According to r2SCAN+SOC, WP4 (001) in C2/c, No. 15 (film 8.1 angstroms in thickness) has an electronic density of states near the Fermi level (within about 0.2 eV) of 0.401 states/eV per atom.
At the HSE06 level, Ag2Ca3Ba2 (001) in C2/m, No. 12 (film 8.8 angstroms in thickness) shows a work function of 2.77 eV.
According to PBEsol, Ga2RuCa (010) in Pnma, No. 62 (film 10.2 angstroms in thickness) has an electronic density of states near the Fermi level (within about 0.2 eV) of 0.524 states/eV per atom.
According to HSE06, CrLiRb2Br6 (10-10) in P-3m1, No. 164 (film 18.9 angstroms in thickness) has a largest local magnetic moment (spin contribution) of 3.029 Bohr magnetons.